DFT results

Crystal, Case, Functional, Remark, Result
lone Pt ad-atom on Zn(0001), -, transition-state theory on PBEsol, "the same calculation in r2SCAN+rVV10 missed its lab check on barriers; the adatom is metastable, as it's lower once it enters or rearranges the surface; the prefactor is assumed, and may be tenfold off", rate per path of exchange with a surface atom (25 °C) 25000 s⁻¹; rate per path of exchange with a surface atom (100 °C) 1.5e+06 s⁻¹; rate per path of exchange with a surface atom (250 °C) 1.8e+08 s⁻¹; rate per path of exchange with a surface atom (400 °C) 2.7e+09 s⁻¹
"AlN(10-10), with one NH2 on each top Al and one H on each top N", "reaction N-AlCl2* + NH3 + NH3 → N-AlCl(NH2)* + NH3·HCl (co-reactant's ligand exchange; following N-H* + AlCl3 → N-AlCl2* + HCl; the grafted Al is bonded to one N and two NH2 of the surface), 0.93 nm² cell", HSE06-D3(BJ)//r2SCAN+rVV10, r2SCAN+rVV10 missed its lab check on barriers, activation barrier (from the adsorbed state) 0.94 eV; transition-state energy (relative to the separated reactants) -0.02 eV; reverse barrier (from an intermediate) 0.83 eV